First-principles data

compound	symmetry	case	functional	remark	result
IrSi	Pnma, orthorhombic	diffusion of interstitial P, equilibrium site P in place of an ejected Si, saddle of highest energy on the (001) in-plane path, P with 1 nearest Si and 4 nearest Ir, host Si moved off lattice sites	r2SCAN	-	q_Bader(P) -0.27 e; volume of the P atom's Bader basin 13.7 Å³
zinc-blende InP	F-43m	C on P's site next to S on P's site, charge 0	r2SCAN	-	q_Bader(P) averaged over 2 atoms 5.4 Å from the defect center -0.83 e; Bader charge on a single P atom at 6.2 Å from the defect centre -0.83 e; Bader charge on a single P atom at 6.3 Å from the defect centre -0.82 e
Ni2Si	Pnma, orthorhombic	P at an interstitial site, most stable site, P takes a site of Si and pushes that atom out, P next to 9 Ni, host Ni/Si displaced off the lattice sites	r2SCAN	-	q_Bader(P) -0.27 e; volume of the P atom's Bader basin 11.4 Å³
HfN	Fm-3m, cubic	diffusion of interstitial P, at the rate-limiting saddle point for three-dimensional migration, P adjacent to 2 N and 2 Hf, while at equilibrium P replaces one N and pushes it off its site	r2SCAN	-	q_Bader(P) -0.15 e; volume of the P atom's Bader basin 11.9 Å³
3C-GaP	-	Mo-on-Ga substitution, net charge -1 e	r2SCAN	-	q_Bader(P) averaged over 4 atoms 2.3 Å from the defect center -0.78 e; q_Bader(Ga) averaged over 9 atoms 3.8 Å from the defect center 0.77 e; q_Bader(Ga) averaged over 2 atoms 3.9 Å from the defect center 0.77 e
Ta2N	P-31m, trigonal	diffusion of interstitial P, at the rate-limiting saddle point for three-dimensional migration, P adjacent to 6 Ta and 1 N, host N shifted off the lattice sites, while at equilibrium P replaces one N and pushes it out	r2SCAN	-	q_Bader(P) -1.58 e; volume of the P atom's Bader basin 15.3 Å³
P on Ta's site in amorphous Ir45Ta55	-	mean over sites	r2SCAN	a learned potential made the glass	net atomic charge of P from Bader analysis -0.91 e; VB(P) 15.2 Å³; m_P 0 Bohr magnetons; shortest interatomic distance from P 2.45 Å
pristine Cu(111)	-	P atom (bonded to O and 3 Cl) of intact adsorbed POCl3, surface coverage 1.14 nm⁻²	r²SCAN on r²SCAN+rVV10 geometries	at best metastable, as a reacted form is lower	ground-state partial charge on P from Bader analysis 3.04 e; Bader charge on P in the core-hole state, including the charge of the hole 1.82 e; number of electrons gained by the adsorbate on core-hole formation from Bader analysis, which overestimates the charge transfer 1.07
Ir	Fm-3m, cubic	(111) cleavage through a layer of substitutional P on Ir sites, 3.91 P atoms/nm² (1 per 4 primitive surface cells), charge-neutral supercell, cleaved between atomic layers 2.22 Å apart, P on the relaxed cleavage surface	r2SCAN	-	q_Bader(P) 0.24 e; shortest P-Ir interatomic distance 2.32 Å; P height above the topmost host atom 0.10 Å